Simulation summary

Task: estimate the HSE06 on r²SCAN geometries result for an In atom (bonded to 5 O at 2.04 to 2.24 Å) in underdense amorphous InGaZnO4 of density 4.75 g/cm³ (quenched, defect-free, sample ID 8) (remark: such values missed their lab check, which had only other elements; a learned potential made the glass).
Answer: quadrupole coupling C_Q of ¹¹⁵In -106 MHz